{"formula": "BeCd2Te3", "sg": "Cmc21", "case": "temperature: 300, mass of: Cd, mass: 200.6", "xc": "Boltzmann equation in PET-MAD, on a structure that the potential relaxed and DFT didn't, with Cd's mass set to 200.6", "mean phonon thermal conductivity at 300 K from ML-potential Boltzmann transport with mass substitution on one element [W m⁻¹ K⁻¹]": 3.17, "largest principal value of the MLIP-BTE lattice thermal conductivity tensor at 300 K after mass substitution on one element [W m⁻¹ K⁻¹]": 3.53, "smallest eigenvalue of κ_lat (MLIP, phonon BTE, T = 300 K, one element's mass altered) [W m⁻¹ K⁻¹]": 2.66, "ratio of maximum to minimum directional lattice thermal conductivity at 300 K from the Boltzmann transport equation with a machine learning potential and a modified atomic mass for one element": 1.33, "average isotopically pure lattice thermal conductivity at 300 K (BTE, machine-learning potential, atomic mass of one element changed) [W m⁻¹ K⁻¹]": 3.23, "mean frequency-normalised phonon broadening at 300 K from Boltzmann transport using an ML force field with one element's atomic mass artificially changed [%]": 1.22}
{"formula": "Sn2PtO6", "sg": "P42/mnm", "case": "temperature: 300, mass of: Pt, mass: 96.0", "xc": "Boltzmann equation in PET-MAD, on a structure that the potential relaxed and DFT didn't, with Pt's mass set to 96", "mean phonon thermal conductivity at 300 K from ML-potential Boltzmann transport with mass substitution on one element [W m⁻¹ K⁻¹]": 22.88, "largest principal value of the MLIP-BTE lattice thermal conductivity tensor at 300 K after mass substitution on one element [W m⁻¹ K⁻¹]": 23.34, "smallest eigenvalue of κ_lat (MLIP, phonon BTE, T = 300 K, one element's mass altered) [W m⁻¹ K⁻¹]": 22.65, "ratio of maximum to minimum directional lattice thermal conductivity at 300 K from the Boltzmann transport equation with a machine learning potential and a modified atomic mass for one element": 1.03, "average isotopically pure lattice thermal conductivity at 300 K (BTE, machine-learning potential, atomic mass of one element changed) [W m⁻¹ K⁻¹]": 23.67, "mean frequency-normalised phonon broadening at 300 K from Boltzmann transport using an ML force field with one element's atomic mass artificially changed [%]": 0.74}